First-principles data

[SevenNet-l3i5+D3(BJ) (machine-learned potential)] β-quartz SiO₂, -2.4% biaxial strain in the (11-20) plane: strain energy = 10.06 meV per atom, mean in-plane stress (negative in compression) = -4.815 GPa
[RPBE] K₂AgFeF₆ [Fm3̄m] (remark: not the ground state): magnetic moment per atom = 0.50 Bohr magnetons per atom
[PBE+D3(BJ)] FeTaP2I2 [P-6m2], -1.6% biaxial strain in the (0001) plane: V/N = 19.8 Å³/atom
[PBEsol] MnNiTi₂O₆ [R3]: density = 5.032 g/cm3, mean distance to the closest neighbouring atom = 1.906 angstrom, lattice parameter a = 5.019 angstrom, c = 13.86 angstrom, average Ni-site bond length (6 nearest neighbors) = 2.051 angstrom
[PW91] Pb₂SnCd₂Se₅ [R3m]: computed E_gap = 0.43 eV
[PBE+D3(BJ)] W4SeS7 [Cm], -2% biaxial strain in the (100) plane: hole conductivity effective mass (directional harmonic mean) = 0.759 m_e, strain energy = 13.81 meV per atom, mean in-plane stress (negative in compression) = -6.326 GPa
[PBEsol] Sr2ZrSnO6 [I4/m] (remark: without LO-TO splitting): highest phonon wavenumber at q = 0 (without LO–TO splitting) = 778 cm⁻¹
[r2SCAN+D3(BJ)] Sc₃InAl₂N₆ [Cm], +1.5% biaxial strain in the (001) plane: me* = 0.51 m_e
[PBEsol] Bi₂ScAlO₆ [R3]: density = 7.947 g/cm3, mean distance to the closest neighbouring atom = 2.018 angstrom, lattice parameter a = 5.542 angstrom, c = 13.81 angstrom, average Sc-site bond length (6 nearest neighbors) = 2.099 angstrom
[PBE] Co7Si4 [P-6m2]: V/N = 11.3 Å³/atom
[r2SCAN] Ge₂Si [I4̄m2], +2% biaxial strain in the (110) plane, other dimensions held: hole conductivity effective mass (directional harmonic mean) = 0.104 m_e, strain energy = 9.304 meV per atom, mean in-plane stress (negative in compression) = 3.478 GPa
[LDA] SnGeSi [C2/m]: N(E) within ~0.2 eV of EF = 0.053 states/eV per atom